## monoclinic HfO2 (P21/c, No. 14), point defect S_O, on the O site with 3 Hf neighbours at a mean 2.08 Å, net spin 0 μB at charge +8 and 1 μB at charge +7
DD-r2SCAN results
remark: it has rearranged away from the named sites; the same atoms are lower as another defect; one charge is never the lowest (negative U); an unsure charge correction
E(8+/7+) - E_VBM: 1.78 eV
E_CBM - E(8+/7+): 4.80 eV

## 4H-SiC, point defect Rh_Si, in its lowest form at each charge
DD-r2SCAN results
remark: not checked against measurements
E(+/0) - E_VBM: 1.70 eV
pressure coefficient of the (+1/0) transition level relative to the valence band maximum: 6 meV/GPa
linear pressure coefficient of E_CBM − ε(+1/0): -3 meV/GPa

## β-Ga2O3 (C2/m), interstitial C, in its lowest form at each charge
DD-r2SCAN results
remark: not checked against measurements
E(2+/0) - E_VBM: 4.11 eV
pressure coefficient of the (+2/0) transition level relative to the valence band maximum: 5 meV/GPa
linear pressure coefficient of E_CBM − ε(+2/0): 39 meV/GPa

## N_O in amorphous In-Ga-Zn-O (In:Ga:Zn = 1:2:1), at an O site originally bonded to Ga at 1.84 Å, Ga at 1.87 Å, Zn at 2.33 Å
r2SCAN meta-GGA results
remark: a learned potential made the glass; not checked against measurements, and a related check on crystals missed; one site in one model
E(+/−) - E_VBM: 0.89 eV

## GaN, point defect Ti_i
r2SCAN with HSE06 band edges results
remark: a lower state may be missing; less sure for a partly filled d or f shell; an unsure finite-size correction; the host's gap may be too narrow
E(4+/3+) - E_VBM: 0.84 eV
E_CBM - E(4+/3+): 2.37 eV
E(3+/2+) - E_VBM: 1.89 eV
E_CBM - E(3+/2+): 1.32 eV

## monoclinic ZrO2 (P21/c, No. 14), F_O–N_O, in its lowest form at each charge
HSE06 hybrid DFT results
remark: the pair may not be bound; its two charges lie on unlike sites or axes; not checked against measurements
E(3+/0) - E_VBM: 1.65 eV
pressure coefficient of the (+3/0) transition level relative to the valence band maximum: -6 meV/GPa
linear pressure coefficient of E_CBM − ε(+3/0): 2 meV/GPa

## Hf adatom on free-standing monolayer 2H-WSe2
HSE06 hybrid DFT results
remark: the same atoms are lower as another defect; such values missed their lab check
E(+/0) - E_VBM: 1.26 eV
E_CBM - E(+/0): 0.81 eV
vacuum-aligned ε(+1/0): -4.21 eV
E(0/−) - E_VBM: 2.30 eV
E_CBM - E(0/−): -0.23 eV
vacuum-aligned ε(0/-1): -3.17 eV

## Si, As_Si–C_i, net spin 1 μB at charge 0 and 0 μB at charge -1
DD-r2SCAN results
remark: it has rearranged away from the named sites
E(0/−) - E_VBM: 0.82 eV
E_CBM - E(0/−): 0.33 eV

## anatase TiO2 (I41/amd), Cu on Ti's site
DD-RSH-CAM results
remark: less sure for a partly filled d or f shell; this method missed its lab check
E(3+/2+) - E_VBM: 1.13 eV
E_CBM - E(3+/2+): 3.53 eV

## h-BN (P63/mmc, No. 194), point defect Cr_B
DD-RSH-CAM results
remark: less sure for a partly filled d or f shell; this method missed its lab check
E(+/0) - E_VBM: 1.89 eV
E_CBM - E(+/0): 4.84 eV
E(0/−) - E_VBM: 5.02 eV
E_CBM - E(0/−): 1.71 eV

## nitrogen atom replacing sulfur in a free-standing 2H-MoS2 monolayer
rev-vdW-DF2 results
remark: such values missed their lab check
E(+/0) - E_VBM: -0.10 eV
E_CBM - E(+/0): 1.83 eV
vacuum-aligned ε(+1/0): -6.26 eV
E(0/−) - E_VBM: 0.88 eV
E_CBM - E(0/−): 0.85 eV
vacuum-aligned ε(0/-1): -5.28 eV

## interstitial vanadium inside the layer in free-standing monolayer 2H-MoTe2
r2SCAN+rVV10 + spin-orbit coupling results
remark: such values missed their lab check
E(−/2−) - E_VBM: 1.62 eV
E_CBM - E(−/2−): -0.59 eV
vacuum-aligned ε(-1/-2): -3.32 eV